DFT results

InAl₃AsSb₃ (R3m)
functional: PBEsol
modulus of rigidity (Hill average): 27.15 GPa
modulus of elasticity (Hill average): 69.60 GPa
single-crystal elastic constant C11: 92.54 GPa
single-crystal elastic constant C12: 35.29 GPa
single-crystal elastic constant C13: 29.83 GPa
single-crystal elastic constant C33: 104.2 GPa